MACE-MPA-0 (machine-learned potential) run on orthorhombic Nb3HfO8 (space group Pmmm), -0.8% biaxial strain in the (001) plane finished: volume = 12.3 Å³ per atom
PBE run on hexagonal Co4ScSi (space group P-6m2), on the lattice of YCo4Si finished: magnetic moment = 0.72 μB per atom
mBJ run on orthorhombic TaPb2BiO6 (space group Pmm2) finished: electron effective mass = 0.78 electron masses
rVV10 run on TiSnSe4 (space group P3m1), P3m1 order with 50% unlike pairs finished: volume = 25.3 Å³ per atom